Calculated properties

formula  space group  case  theory  remark  result
alumotantite (AlTaO4)  -  native aluminum interstitial (Al_i)  r²SCAN with HSE06 band edges  further charges may be stable  emission width at 300 K (hole capture at charge +2) 0.70 eV
hexagonal Mn3Sn  P63/mmc  dilute Ir solute  DFT-r2SCAN  it replaces Sn  heat of solution at saturation 0.32 eV; change of volume -7.4 Å³ per solute atom
HfNiIrAl  F-43m  (100) surface, ending in NiIr over HfAl and, on the other side, ending in HfAl over NiIr  DFT-r2SCAN  -  mean surface energy 2.64 J/m²; mean tensile surface stress averaged over directions 3.7 N/m
Zn2TeSe  I-42d  (001) surface, ending in half a plane of Zn over TeSe, from the bulk band edges  r²SCAN+rVV10  -  electron affinity 3.58 eV
Zn2SnO4  Cmmm, no. 65  tin-site aluminum (Al_Sn)  r²SCAN with HSE06 band edges  -  transition level above valence band (0/-1) 1.12 eV; transition level below conduction band (0/-1) 1.37 eV
HgIn4P4S  R3m, no. 160  indium-site nickel (Ni_In), site 3a at 0 0 0.4  r²SCAN+rVV10 with HSE06 band edges  -  transition level above valence band (+1/0) 0.19 eV; transition level below conduction band (+1/0) 0.98 eV; transition level above valence band (0/-1) 0.57 eV; transition level below conduction band (0/-1) 0.60 eV
wurtzite GaN  P6_3mc, no. 186  nitrogen-site carbon next to nitrogen-site sulfur (C_N–S_N)  DFT-HSE06  shallow levels aren't counted  highest stable charge 1 e; lowest stable charge 0 e
BaHg  Pm-3m  (111) surface, ending in half a plane of Hg over Ba  DFT-r2SCAN  -  tensile surface stress averaged over directions 0.6 N/m
Au  Fm-3m, no. 225  dilute Ta impurity  DFT-r2SCAN  it replaces Au  heat of solution from its element 0.23 eV; heat of solution at saturation 0.54 eV; change of volume 0.1 Å³ per solute atom; strongest binding with a neighbouring vacancy -0.15 eV
Pr(HF)(BF4)2F  P2_1/m, no. 11  (001) surface, outermost layer a half layer of F, subsurface F, from the bulk band edges  DFT-HSE06  4f levels left out  electron affinity 2.50 eV
Sr2ZnP2  Ibam, no. 72  zinc-site lithium (Li_Zn), in the growth that favours it most  r²SCAN+rVV10 with HSE06 band edges  -  formation energy with Fermi level at valence band top (charge 0) 0.65 eV; formation energy with Fermi level at valence band top (charge -1) 0.67 eV
ZnPdF6  R-3, no. 148  zinc-site lithium (Li_Zn), in the growth that favours it most  r²SCAN with HSE06 band edges  further charges may be stable  formation energy with Fermi level in mid gap 0.83 eV
NiPtZn3Sn2  P6_3/mmc, no. 194  dilute Cu impurity  DFT-r2SCAN  it replaces Zn; with a chemical potential of -0.17 eV for the replaced atom  heat of solution from its element -0.12 eV
LaYNiPd  Amm2  (011) surface, ending in La over Ni  DFT-r2SCAN  -  work function 2.16 eV
CoSi2  Fm-3m, no. 225  diffusion of cobalt-site zirconium via cobalt vacancies, fluorite-type  DFT-r2SCAN  -  migration barrier (in all three dimensions) 2.46 eV
ordered CdTe0.5Se0.5  P3m1, no. 156  (10-12) surface, outermost layer a half layer of Cd, subsurface Te, from the bulk band edges  r²SCAN+rVV10  -  ionization potential 5.54 eV
In2Ge2O7  Fd-3m  In on Ge's site, in the growth that favours it most  r²SCAN with HSE06 band edges  further charges may be stable  formation energy with Fermi level in mid gap 2.81 eV
CaBe2Ge2-type SrPd2Sb2  -  (001) surface, outermost layer Pd, subsurface 2 Sb  DFT-r2SCAN  -  work function 4.36 eV
alpha-Al4SiC4  -  neutral carbon vacancy (V_C), site 2b at 1/3 2/3 0.98, C-rich  DFT-r2SCAN  -  formation energy 2.86 eV
Sr5Rh14B10  Fmmm, no. 69  (001) surface, outermost layer 3 Rh, subsurface 2 B and Sr  DFT-r2SCAN  -  work function 4.22 eV
SrAg2SiSe2S2  C2, no. 5  (10-1) surface, outermost layer Se, subsurface S, from the bulk band edges  DFT-HSE06  -  ionization potential 5.21 eV
SrV6O11  P6_3/mmc, no. 194  (10-10) surface, outermost layer VO4 (out of SrVO4), subsurface 4 V  DFT-r2SCAN  -  work function 3.79 eV
NiBi2  C2/m, no. 12  (001) surface, outermost layer Bi, subsurface Bi and Ni  DFT-r2SCAN  -  surface energy 0.22 J/m²
3C-SiC  -  silicon-site copper (Cu_Si)  r²SCAN with HSE06 band edges  -  zero phonon line (hole capture at charge -1) 1.59 eV; relaxation energy (hole capture at charge -1) 0.23 eV; mean phonon energy (hole capture at charge -1) 77 meV; lower bound on the Huang Rhys factor (hole capture at charge -1) 3.0; classical barrier to nonradiative capture (hole capture at charge -1) 2.00 eV; emission peak if radiative (hole capture at charge -1) 1.36 eV